| formula | symmetry | case | functional | remark | ionization energy [eV] | expt. |
|---|---|---|---|---|---|---|
| ZnCdO2(110) surface | Cmc21 | d_slab = 9.1 Å | r2SCAN+D3(BJ) | doubtful: the cells may differ in a second way, such as a distortion that only some of them made, so their differences needn't come from the stated change | 5.81 | - |
| AlBN2(11-20) surface | R3m | d_slab = 7.1 Å | LAK | - | 5.04 | - |
| AlGaAsSb(010) surface | Pmm2 | d_slab = 10.5 Å | WC | - | 4.63 | - |
| titanium(II) chloride | Fmm2 | 2D sheet, 3 monolayers | HSE06+D3 | - | 4.46 | - |
| CaMnF6 | Fm-3m | (001) surface, 4.0 Å film | DFT-HSE06 | - | 9.93 | - |
| half-Heusler RuVSb(110) surface | - | d_slab = 10.6 Å | DFT-HSE06 | - | 4.63 | - |
| scandium sesquiselenide(010) surface | P21/m | d_slab = 5.7 Å | DFT-HSE06 | - | 5.93 | - |
| copper gallium ditelluride | - | film, in (110) orientation,, thickness ≈ 8 Å | DFT (LDA) | - | 4.86 | - |
| TiSnPtSe6 | P312 | sheet, 1 layer | HISS+SOC | - | 6.18 | - |
| Zn2CdSTe2(010) surface | Imm2 | d_slab = 12.8 Å | HISS+SOC | - | 5.75 | - |
| chromous bromide(001) surface | P42/mnm | d_slab = 3.7 Å | DFT-r2SCAN | - | 5.77 | - |
| AuInTe2 | Pccm | sheet, 4 layers | PBEsol+D4 | - | 4.91 | - |
| PoBiBr | P3m1 | sheet, 1 layer | MS2 | doubtful | 5.35 | - |
| CdZn2S3 | Cc | (010) surface, 5.9 Å film | DFT-r2SCAN | - | 6.04 | - |
| CdSe | P42/mnm | (001) surface, 8.6 Å film | HISS | - | 6.64 | CdSe (P63mc): ionisation energy = 6.65 eV |
| CdPb2O2I2 | - | 2D sheet | MS-PBEl | - | 5.66 | - |
| GaAlS3 | Pnma | (010) surface, 7.1 Å film | DFT (LDA) | - | 6.61 | - |
| HfSSe | C2/m | 2D sheet, 2 monolayers | vdW-DF-cx | - | 5.91 | - |
| ZnK4Sb2(11-20) surface | R-3m | d_slab = 5.9 Å | DFT-r2SCAN | - | 2.33 | - |
| CoAsO4(110) surface | Imma | d_slab = 10.0 Å | DFT-r2SCAN | - | 6.53 | - |
| CaH2PbO2Br2(010) surface | Cm | d_slab = 5.8 Å | DFT-r2SCAN | - | 6.67 | - |
| Ga5P2Sb3(100) surface | Imm2 | d_slab = 8.3 Å | DFT-r2SCAN | - | 5.07 | - |
| Bi2CaS4 | R-3m | 2D sheet, 1 monolayer | r2SCAN+D3(BJ) | - | 6.74 | - |
| AgLaBaS3(010) surface | P21/m | d_slab = 6.4 Å | DFT-PBEsol | - | 4.24 | - |
| zircon-type thulium orthovanadate(100) surface | - | d_slab = 3.5 Å | DFT-PBEsol | - | 6.39 | - |
| In3Ga2P4Sb | Cm | (010) surface, 4.1 Å film | r2SCAN+D3(BJ)-ATM | - | 5.54 | - |
| AlGaP2(001) surface | P2/m | d_slab = 6.5 Å | HISS | - | 6.30 | - |
| CdZn2S2Se | P63mc | (10-10) surface, 10.3 Å film | DFT-PBEsol | - | 5.77 | - |
| Ba2CdP2 | Cmc21 | (100) surface, 8.9 Å film | DFT-HSE06 | - | 3.53 | - |
| CdSbO2Cl | P21/m | (010) surface, 10.0 Å film | DFT-PBEsol | - | 5.95 | - |
| Ti2Te3(100) surface | C2/m | d_slab = 12.0 Å | DFT-HSE06 | - | 4.65 | - |
| wolframite-type indium orthovanadate(001) surface | P2/c | d_slab = 7.4 Å | PBEsol+U | - | 6.35 | - |